First-principles data

Within PET-OMAD-S (machine-learned potential), Pt3Ir (Pm-3m, cubic) is found to have a polycrystalline transverse sound velocity of 2.135 km s⁻¹ and a Debye temperature from elastic constants of 291.2 K.

Within PBEsol, Ga2SbP (P-4m2) is found to have a polycrystalline transverse sound velocity of 2.760 km s⁻¹ and a Debye temperature from elastic constants of 316.1 K.